GGA-PBEsol predicts that Ti2Sn2TeS3Se4 [P1] has a v_t (polycrystal) of 1.446 km/s and a Debye temperature derived from elastic moduli of 157.3 K.
vdW-DF-cx predicts that Ti2RuSi2 [C2/m, monoclinic] has a DOS within ~0.4 eV of E_F of 0.727 states/eV per atom.